Computed values

ordered GaP0.5As0.5 [P-4m2], in the In2PAs lattice
functional: PET-OMAD-S (machine-learned potential)
softest optical mode frequency at q = 0 (negative if unstable): 92.07 1/cm

Fe2P-type Pt2Ge, +2.25% uniaxial strain parallel to [1-100]
functional: optB86b-vdW
density of states N(E) averaged over approximately EF ± 0.2 eV: 0.220 states/eV per atom

As1 Ge2 N4 Tl1 [I-4], pressurized to 2 GPa
functional: DFT-PBEsol
lattice constant a: 5.172 Å
lattice constant c: 8.129 Å
crystal density: 7.339 g/cm³
mean NN distance: 1.997 Å
shortest center-to-vertex distance in the N coordination polyhedron: 1.877 Å
longest N bond length in the first coordination shell: 1.885 Å

Ba2 O6 Sn1 Ti1 [Fm-3m], ε_biax = +1% in the (001) plane
functional: DFT-PBE
crystal density: 6.393 g/cm³
mean NN distance: 2.191 Å
shortest center-to-vertex distance in the Ti coordination polyhedron: 1.980 Å
longest Ti bond length in the first coordination shell: 2.017 Å
ε⊥ (normal to the (001) plane): -0.673 %

ordered NbAs0.25P0.75 [Pmm2], -0.75% uniaxial strain parallel to [010]
functional: SevenNet-l3i5 (machine-learned potential)
E_strain: 0.584 meV/atom
tension-positive uniaxial stress: -1.496 GPa

lead(II) oxide [P4/nmm]
functional: r2SCAN+rVV10
formation energy per atom: -1.27 eV per atom
observed: formation enthalpy = -219 kJ/mol (α, tetragonal)

Ca1 Fe1 O4 Pb2 [Pmmm]
functional: PBE+U
density of states N(E) averaged over approximately EF ± 0.2 eV: 0.070 states/eV per atom
spin polarisation in the vicinity of the Fermi level: 40.86 %
largest on-site spin moment: 3.562 μ_B

Mg4Zn3O7 [R3m], at 2 GPa
functional: DFT-PBE
ΔV/V0: -1.228 %